| crystal | symmetry | system | functional | remark | largest spin moment on one atom [μB] |
|---|---|---|---|---|---|
| ClO4PU | Cmcm, orthorhombic | - | PBEsol+U | - | 1.656 |
| Ag2InBSe4 | I-4 | Bi substituting for Se, 1 in 16 | r2SCAN | doubtful: differences from other cells or methods may come from unequal k-meshes, smearings or other settings | 0.163 |